Calculated properties

Compound & Space group & Theory & G [GPa] & Tensile modulus [GPa] & ν & Mass per unit volume [g/cm³] & Bulk modulus [GPa] & A^U \\
\hline
Sn$_{4}$IrRhBa$_{2}$ & Amm2 & r2SCAN & 27.9 & 72.7 & 0.31 & 8.08 & 59.2 & 1.1 \\
Zn$_{6}$CuIr & Pmm2 & r2SCAN & 52.7 & 140 & 0.33 & 10 & 134 & 0.29 \\